Calculated properties

According to optB86b-vdW, Cl2O3Sb2Zn in Pnma has a magnetization M of 0.00 Bohr magnetons per atom. According to r2SCAN, BaBiO6PbTa in R3 has an enthalpy of formation of -2.34 eV/atom.